DFT results

According to r²SCAN, TaReB in Cmcm, #63 has a mass density of 16.89 g/cm3, an energy relative to the most stable decomposition products of 88 meV/atom, a cohesive energy per atom of 7.79 eV atom⁻¹ and an electronic density of states at the Fermi level N(E_F) of 0.52 per eV per atom.

At the r²SCAN+rVV10 level, FePdSnGeS4 in Pca2_1, #29 shows a magnetization M of 0.00 μ_B/atom.